Computed values

formula & space group & theory & mean linear thermal expansion coefficient at 300 K (full QHA, PBEsol) [×10⁻⁶ K⁻¹] \\
\hline
C$_{2}$MoZr & P6$_{3}$/mmc, No. 194 & PBEsol, fully quasi-harmonic & 4.4 \\